{"formula": "ordered BaHg0.5Zn0.5O2", "sg": "No. 123", "case": "biaxial ε∥ = -1%, (001) plane", "xc": "HSEsol", "theoretical Eg^dir [eV]": 2.054}
{"formula": "aluminium trichloride (AlCl3)", "sg": "No. 12", "case": "biaxial ε∥ = -2.4%, (001) plane", "xc": "DFT-LDA", "theoretical VBM–CBM gap [eV]": 4.87}
{"formula": "LiInAuSn", "sg": "F-43m", "xc": "DFT (PBEsol)", "remark": "doubtful", "⟨vF⟩ [10⁵ m/s]": 8.751}
{"formula": "Mg3SeTe2", "sg": "No. 156", "xc": "DFT (PBEsol)", "static k value": 7.9}
{"formula": "diindium monoxide (In2O)", "sg": "No. 224", "xc": "DFT (PBEsol)", "mean atomic volume [A^3/atom]": 21.7}
{"formula": "Sc4CN3", "sg": "No. 221", "xc": "TPSS", "DOS within ~0.2 eV of EF [states/eV per atom]": 0.237}
{"formula": "HfWTi2O8", "sg": "Pm", "xc": "DFT (PBEsol)", "mean atomic volume [A^3/atom]": 11.1}
{"formula": "ordered Ta0.2Nb0.8N", "sg": "No. 12", "xc": "MACE-MPA-0 (machine-learned potential)", "K0 [GPa]": 288}
{"formula": "hexagonal close-packed yttrium", "xc": "r2SCAN meta-GGA", "DOS within ~0.2 eV of EF [states/eV per atom]": 1.790}
{"formula": "W2GaCuO8", "sg": "No. 3", "xc": "DFT (PBEsol)", "mean atomic volume [A^3/atom]": 10.7}
{"formula": "hafnium(III) nitride (HfN)", "sg": "No. 194", "case": "uniaxially strained by +2.4% along [0001]", "xc": "DFT (PBEsol)", "lowest optical phonon frequency at Γ (imaginary shown as negative) [1/cm]": 124.7}
{"formula": "WMoN2", "sg": "Pmm2", "case": "+4.5% biaxial strain in the (010) plane, other dimensions held", "xc": "DFT (PBEsol)", "remark": "doubtful: it includes the strain energy of another functional's geometry", "E(ε) − E(0) [meV/atom]": 147.9}